{"compound": "orthorhombic In7As5Sb2", "space_group": "Immm", "system": "neutral point defect V_As (site 1 of 3), 28-atom supercell", "method": "DFT-HSE06", "N(E) within ~0.4 eV of EF [states/eV per atom]": 0.339}